Computed values

ordered Sc0.8Al0.2N (Immm)
functional: SevenNet-0 (machine-learned potential)
shear modulus (Hill average): 112.9 GPa
Young's modulus (Hill average): 287.5 GPa
Poisson's ratio (Hill average): 0.274
longitudinal speed of sound in a polycrystal: 9.266 km/s
transverse speed of sound in a polycrystal: 5.173 km/s
elastic Debye temperature: 773.3 K